Computed values

At the r2SCAN+rVV10 level, an unsupported 5-cation-layer ZrO2 (-111) slab cleaved from the monoclinic P21/c phase (4 H2O adsorbed on each surface per 44 Å² cell) (remark: not checked against measurements) shows an effective coordination number in cation layer 1 from the surface, averaged over both faces of 6.7, an effective coordination number in cation layer 2 from the surface, averaged over both faces of 6.7 and an effective coordination number in cation layer 3 from the surface, averaged over both faces of 6.7.

At the r2SCAN+rVV10 level, a freestanding (001)-oriented HfO2 thin film 2 cation layers thick, cut from the ferroelectric orthorhombic Pca2_1 phase (polar c axis, 26 Å² surface cell with 2 H2O adsorbed per face and 1 H⁺ moved from the P+ face to the P− face) (remark: not checked against measurements) shows an effective coordination number CN_eff for cation plane 1, starting from the surface with positive polarization charge of 6.8 and an effective coordination number CN_eff for cation plane 2, starting from the surface with positive polarization charge of 6.8.

According to r2SCAN+rVV10, a freestanding (101)-oriented Hf0.5Zr0.5O2 thin film 8 cation layers thick, cut from the ferroelectric orthorhombic Pca2_1 phase (polar axis along c, alternating Hf and Zr planes, 2 OH⁻ adsorbed on the positive surface and 2 H⁺ on the negative surface per 37 Å² cell) (remark: not checked against measurements; it may have no barrier to the lower form; only metastable) has an effective coordination number CN_eff for cation plane 1, starting from the surface with positive polarization charge of 5.0, an effective coordination number CN_eff for cation plane 2, starting from the surface with positive polarization charge of 6.5, an effective coordination number CN_eff for cation plane 3, starting from the surface with positive polarization charge of 7.0, an effective coordination number CN_eff for cation plane 4, starting from the surface with positive polarization charge of 6.8, an effective coordination number CN_eff for cation plane 5, starting from the surface with positive polarization charge of 6.6 and an effective coordination number CN_eff for cation plane 6, starting from the surface with positive polarization charge of 6.8.